DFT results

We ran HSE06 hybrid DFT on BaCuO2 (Cmmm) and found that its V/N is 15 A^3/atom.